DFT results

* α-cristobalite SiO2(101) slab with 4.9 single Si–OH groups per square nanometer of surface, reaction O-H* + O-AlMe(OiPr)* → (O)2Al(OiPr)* + CH4 (later ligand exchange; following O-H* + AlMe2(OiPr) → O-AlMe(OiPr)* + CH4; the grafted Al is bonded to one O and one OH of the surface), 1.63 nm² cell: RPBE//r2SCAN+rVV10 (remark: r2SCAN+rVV10 missed its lab check on barriers) energy barrier 0.79 eV, transition-state energy relative to the adsorbed products 1.55 eV
* H-terminated Ge(110) (one H per surface Ge atom), etch step (*Ge)(*GeH)2Ge• + CCl4(g) → (*Ge)(*GeH)2GeCl + CCl3(g) (the dangling bond taking Cl from CCl4), 1.36 nm² cell: rev-vdW-DF2//r2SCAN+rVV10 (remark: r2SCAN+rVV10 missed its lab check on barriers; semilocal DFT tends to lower or remove radicals' barriers) barrier height ΔE‡ above the adsorbed pre-reaction complex 0.00 eV, relative TS energy (separated reactants = 0) -0.36 eV, transition-state energy relative to the adsorbed products 0.66 eV, overall E_a (max. rise from any state to a later one, incl. desorption) 0.27 eV